Simulation summary

compound, system, method, remark, electron barrier Φ_e at the interface with negative bound polarization charge [eV], electron barrier height for polarization directed toward the interface [eV], hole SBH at the interface on the tail side of the polarization vector [eV], hole Schottky barrier height with polarization pointing toward the interface [eV]
(001)-oriented polar orthorhombic Hf0.5Zr0.5O2 (space group Pca2_1) between short-circuited nitrogen-terminated TiN(111) electrodes, "8 cation planes thick, ordered alloy, rock-salt TiN strained to fit the film, abrupt single-domain model, polarization counted from cubic fluorite, with 1 O added for each outermost cation at its top interface, polarized toward the top interface", r2SCAN+rVV10, the same calculation in HSE06 missed its lab check; an electrode reconstructed, 2.12, 2.26, 2.48, 2.35
a shorted capacitor of wurtzite Al0.67Sc0.33N (0001) between Ti-ended TiN(111) electrodes, "8 cation planes thick, ordered alloy with zigzag chains of the rarer cation, rock-salt TiN strained to fit the film, abrupt single-domain model, with Mo in place of the metal of the electrode's first plane at its top interface, polarized toward the top interface", RPBE on r2SCAN+rVV10 geometries, the same calculation in HSE06 missed its lab check; the electrode is strained by up to 5.6%, 0.58, 1.52, 2.44, 1.51
shorted metal-ferroelectric-metal structure of Pca2_1 ZrO2(001) with Mo(110) as top and bottom electrodes, "8 cation planes thick, bcc Mo strained to fit the film, abrupt single-domain model, polarization counted from cubic fluorite, with 1/2 H added for each outermost cation at its top interface, polarized away from the top interface", RPBE on r2SCAN+rVV10 geometries, the same calculation in HSE06 missed its lab check, 1.37, 1.23, 2.58, 2.71
a shorted capacitor of wurtzite Zn0.67Mg0.33O (0001) between Ni-ended NiAl(001) electrodes, "8 cation planes thick, ordered alloy with zigzag chains of the rarer cation, CsCl-type NiAl strained to fit the film, abrupt single-domain model", PBEsol on r2SCAN+rVV10 geometries, "the same calculation in HSE06 missed its lab check; a band edge is near the Fermi level in r2SCAN+rVV10, so carriers may spill into the film", -0.22, 0.18, 1.84, 1.44
shorted metal-ferroelectric-metal structure of Pca2_1 ZrO2(111) with Ru(0001) as top and bottom electrodes, "6 cation planes thick, hcp Ru strained to fit the film, abrupt single-domain model, polarization counted from cubic fluorite, with 1/2 O removed and 1/2 N added for each outermost cation at its top interface, polarized toward the top interface", PBEsol with a finer k-mesh on r2SCAN+rVV10 geometries, the same calculation in HSE06 missed its lab check, 1.34, 1.25, 2.47, 2.57
shorted metal-ferroelectric-metal structure of Pca2_1 Hf0.5Zr0.5O2(001) with Mo(110) as top and bottom electrodes, "8 cation planes thick, ordered alloy, bcc Mo strained to fit the film, single domain, polarization counted from cubic fluorite, with Sn in place of all the outermost cations at its top interface, polarized toward the top interface", HSE06 band edges on the r2SCAN+rVV10 line-up, this method missed its lab check; an interface reacted, 2.05, 2.10, 3.74, 3.68
short-circuited Ru/wz-AlN/Ru heterostructure with all layers (0001)-oriented, "8 cation planes thick, hcp Ru strained to fit the film, abrupt single-domain model, with 1 N added for each outermost cation at its top interface, polarized away from the top interface", RPBE on r2SCAN+rVV10 geometries, the same calculation in HSE06 missed its lab check, 2.85, 2.80, 1.48, 1.54
Fe(001)/P4mm-PbTiO3(001)/Fe(001) junction in short circuit, "t_FE = 17 cation layers, TiO2-terminated, BCC Fe strained to the ferroelectric's lattice, sharp interfaces, single domain", HSE06 band edges on the r2SCAN+rVV10 line-up, "this method missed its lab check; carriers spilled into the film in r2SCAN+rVV10, so barriers and fields reflect a pinned band edge, not the interface; electrons in the film probably pin an interface's barrier", 0.64, 0.22, 2.27, 2.68
a shorted capacitor of tetragonal (P4mm) KNbO3 (001) between Rh-ended RhAl(001) electrodes, "16 cation planes thick, ending in NbO2 below and KO above, CsCl-type RhAl strained to fit the film, abrupt single-domain model, polarized toward the top interface, reached by spontaneous reversal from the opposite polarity", TASK on r2SCAN+rVV10 geometries, "the same calculation in HSE06 missed its lab check; the electrode is strained by up to 5.6%; sensitive to the k-mesh; carriers spilled into the film in r2SCAN+rVV10, so barriers and fields reflect a pinned band edge, not the interface", 0.13, -0.18, 2.31, 2.62
parallel-plate capacitor of wurtzite-type AlN(0001) with both Pt(111) plates grounded, "8 cation planes thick, fcc Pt strained to fit the film, abrupt single-domain model, with 1/3 N removed and 1/3 O added for each outermost cation at its top interface, polarized away from the top interface", LDA on r2SCAN+rVV10 geometries, the same calculation in HSE06 missed its lab check; an electrode reconstructed, 2.99, 3.07, 1.34, 1.26
(001)-oriented polar orthorhombic HfO2 (space group Pca2_1) between short-circuited titanium-terminated TiN(111) electrodes, "8 cation planes thick, rock-salt TiN strained to fit the film, abrupt single-domain model, polarization counted from cubic fluorite, with 1/2 O added for each outermost cation at its top interface, polarized away from the top interface", r2SCAN+rVV10, the same calculation in HSE06 missed its lab check, 0.98, 1.33, 4.01, 3.66
short-circuited capacitor of tetragonal P4mm BaTiO3 (001) between a SrO-terminated SrRuO3(001) bottom electrode and an Ag(001) top electrode, "film 17 cation planes thick, TiO2-terminated, cubic perovskite SrRuO3 and fcc Ag both strained to fit the film, abrupt interfaces and a single domain, polarized downward", TASK on r2SCAN+rVV10 geometries, "the same calculation in HSE06 missed its lab check; sensitive to spin; carriers spilled into the film in r2SCAN+rVV10, so barriers and fields reflect a pinned band edge, not the interface", -0.01, 0.22, 2.64, 2.41
a shorted capacitor of polar (Pca21) Hf0.5Zr0.5O2 (001) on Ti-ended TiN(111) and under Au(111), "8 cation planes thick, ordered alloy, rock-salt TiN and fcc Au strained to fit the film, abrupt single-domain model, polarization counted from cubic fluorite, polarized away from the top interface", LDA on r2SCAN+rVV10 geometries, the same calculation in HSE06 missed its lab check; the film became distorted at an interface, 2.08, 0.25, 1.93, 3.76
a shorted capacitor of wurtzite Al0.67Sc0.33N (0001) between Mo(110) electrodes, "8 cation planes thick, ordered alloy with zigzag chains of the rarer cation, bcc Mo strained to fit the film, single domain, with Ga in place of all the outermost cations at its top interface, polarized toward the top interface", LDA on r2SCAN+rVV10 geometries, the same calculation in HSE06 missed its lab check, 0.68, 1.66, 2.12, 1.14
metal-ferroelectric-metal stack of (111)-oriented Pca2_1 Hf0.5Zr0.5O2 and Pt(111) electrodes at zero bias, "6 cation planes thick, ordered alloy, fcc Pt strained to fit the film, abrupt single-domain model, polarization counted from cubic fluorite, with W in place of all the outermost cations and 1 O added for each outermost cation at its top interface, polarized away from the top interface", PBEsol with a finer k-mesh on r2SCAN+rVV10 geometries, the same calculation in HSE06 missed its lab check; an electrode reconstructed; sensitive to spin; the film became distorted at an interface, 1.97, 2.07, 2.04, 1.93
shorted metal-insulator-metal capacitor with MoSi2(110) electrodes and a wurtzite Al0.86Sc0.14N(0001) dielectric, "8 cation planes thick, ordered alloy with zigzag chains of the rarer cation, tetragonal MoSi2 strained to fit the film, abrupt single-domain model", PBEsol on r2SCAN+rVV10 geometries, the same calculation in HSE06 missed its lab check; the electrode is strained by up to 7.5%; an electrode reconstructed, 1.50, 1.75, 1.98, 1.73
shorted metal-insulator-metal capacitor with NiAl(110) electrodes and a wurtzite ZnO(0001) dielectric, "monodomain ferroelectric 8 cation layers thick, CsCl-type NiAl constrained to its in-plane lattice, abrupt interfaces", PBEsol with a finer k-mesh on r2SCAN+rVV10 geometries, "the same calculation in HSE06 missed its lab check; carriers spilled into the film in r2SCAN+rVV10, so barriers and fields reflect a pinned band edge, not the interface", -0.98, -0.10, 1.69, 0.81
a shorted capacitor of tetragonal (P4mm) KNbO3 (001) between Ir-ended IrAl(001) electrodes, "16 cation planes thick, ending in NbO2 below and KO above, CsCl-type IrAl strained to fit the film, abrupt single-domain model, polarized toward the top interface", PBEsol on r2SCAN+rVV10 geometries, "the same calculation in HSE06 missed its lab check; the electrode is strained by up to 6.1%; sensitive to the k-mesh; carriers spilled into the film in r2SCAN+rVV10, so barriers and fields reflect a pinned band edge, not the interface", 0.04, -0.33, 1.51, 1.88
a shorted capacitor of polar (Pca21) Hf0.5Zr0.5O2 (111) between Rh(111) electrodes, "6 cation planes thick, ordered alloy, fcc Rh strained to fit the film, abrupt single-domain model, polarization counted from cubic fluorite, with 1/2 H added for each outermost cation at its top interface, polarized away from the top interface", r2SCAN+rVV10, the same calculation in HSE06 missed its lab check, 2.17, 2.19, 2.41, 2.39